Computed values

[PBE0-D3(BJ)/SMD//B3LYP-D4 with no outer waters] the aqueous conversion of [Ge(C2H3O2)(C2H4O2)(OH)3] (trigonal bipyramidal, singlet, ligand bound by 2 carboxyl O, protonated at carboxyl O) to [Ge(C2H3O2)2(OH)2] (octahedral, singlet, ligand bound by 4 carboxyl O), balanced by liquid water; ligand, in any protonation state: acetate (remark: not checked against measurements): standard Gibbs energy change at 25 °C = 12.9 kJ/mol
[PBEsol ΔSCF on r2SCAN+rVV10 geometries] bare Cu(111), surface Cu atom (bonded to 9 Cu, and to N of the adsorbate; level with the adsorbate-free surface's top heavy atom; one of 3 alike) beside reacted NF3 (split into FN (on Cu) and 2 × F (on Cu)), coverage 1.14 per nm² (remark: its lab check passed, but had no case like this; other products may be lower): core-level Cu 2p3/2 binding energy (from the Fermi level, calibrated to one measured line) = 932.73 eV, core-level Cu 2p3/2 binding-energy shift (relative to the substrate's own line) = -0.08 eV